MACE-MPA-0 (machine-learned potential) gives W2InNaO8 in P2 a ΔE relative to the P2/c ordered structure (0% unlike pairs) of 9.748 meV atom⁻¹.